Simulation summary

| Formula | Space group | System | Functional | Remark | Result |
|---|---|---|---|---|---|
| monoclinic HfO2 | - | Au_Hf center, net spin 1 μB at charge +2 and 0 μB at charge +1 | DD-r2SCAN | such values missed their lab check | effective phonon energy (charge +2, along the +2/+1 configuration coordinate) 27 meV; relaxation energy (charge +1, from the geometry of charge +2) 1.26 eV; Huang Rhys factor (charge +1, from the geometry of charge +2) 36; effective phonon energy (charge +1, along the +2/+1 configuration coordinate) 30 meV; emission width at 0 K (electron capture at charge +2) 0.53 eV |
| alpha-quartz SiO2 | P3221 | Ga on Si's site, net spin 2 μB at charge +1 and 1 μB at charge 0, in a metastable form at charge 0 | HSE06 hybrid DFT | such values missed their lab check | effective phonon energy (charge +1, along the +1/0 configuration coordinate) 32 meV; relaxation energy (charge 0, from the geometry of charge +1) 1.17 eV; Huang Rhys factor (charge 0, from the geometry of charge +1) 23; effective phonon energy (charge 0, along the +1/0 configuration coordinate) 42 meV; emission width at 0 K (electron capture at charge +1) 0.57 eV |
| β-Si3N4 | #176 | V_N–V_Si complex, on the N site with 3 Si neighbours at a mean 1.74 Å, net spin 1 μB at charge 0 and 0 μB at charge -1, in a metastable form at charge 0 | r2SCAN meta-GGA | such values missed their lab check | effective phonon energy (charge 0, along the 0/-1 configuration coordinate) 68 meV; relaxation energy (charge -1, from the geometry of charge 0) 0.78 eV; Huang Rhys factor (charge -1, from the geometry of charge 0) 8.5; effective phonon energy (charge -1, along the 0/-1 configuration coordinate) 82 meV; emission width at 0 K (electron capture at charge 0) 0.65 eV |
| InGaZnO4 | #10 | V_In–V_O complex, with its cations ordered, on the In site with 6 O neighbours at a mean 2.19 Å and the O site with 3 In + 1 Zn neighbours at a mean 2.12 Å, net spin 1 μB at charge +2 and 2 μB at charge +1, in a metastable form at charge +2 | HSE06 hybrid DFT | may be a broken-symmetry spin state; one charge is never the lowest (negative U); one charge would lose its carrier to a band; such values missed their lab check | effective phonon energy (charge +2, along the +2/+1 configuration coordinate) 24 meV; relaxation energy (charge +1, from the geometry of charge +2) 1.06 eV; Huang Rhys factor (charge +1, from the geometry of charge +2) 28; effective phonon energy (charge +1, along the +2/+1 configuration coordinate) 32 meV; emission width at 0 K (electron capture at charge +2) 0.52 eV |
| monoclinic ZrO2 | P21/c | In on Zr's site, net spin 1 μB at charge 0 and 0 μB at charge -1 | r2SCAN meta-GGA | the same atoms are lower as another defect; depends on the cell's size; such values missed their lab check | effective phonon energy (charge 0, along the 0/-1 configuration coordinate) 29 meV; relaxation energy (charge -1, from the geometry of charge 0) 0.31 eV; Huang Rhys factor (charge -1, from the geometry of charge 0) 4.2; effective phonon energy (charge -1, along the 0/-1 configuration coordinate) 36 meV; emission width at 0 K (electron capture at charge 0) 0.37 eV |
| diamond cubic Si | Fd-3m | Ge on Si's site next to a vacancy of Si, net spin 1 μB at charge +1 and 0 μB at charge 0 | HSE06 hybrid DFT | the spin is unsure; a lower electronic state was found; such values missed their lab check | effective phonon energy (charge +1, along the +1/0 configuration coordinate) 12 meV; relaxation energy (charge 0, from the geometry of charge +1) 0.49 eV; Huang Rhys factor (charge 0, from the geometry of charge +1) 38; effective phonon energy (charge 0, along the +1/0 configuration coordinate) 13 meV; emission width at 0 K (electron capture at charge +1) 0.13 eV |
| wurtzite GaN | P63mc | Li on Ga's site, net spin 2 μB at charge 0 and 1 μB at charge -1 | DD-r2SCAN | such values missed their lab check | effective phonon energy (charge 0, along the 0/-1 configuration coordinate) 35 meV; relaxation energy (charge -1, from the geometry of charge 0) 0.74 eV; Huang Rhys factor (charge -1, from the geometry of charge 0) 16; effective phonon energy (charge -1, along the 0/-1 configuration coordinate) 42 meV; emission width at 0 K (electron capture at charge 0) 0.42 eV |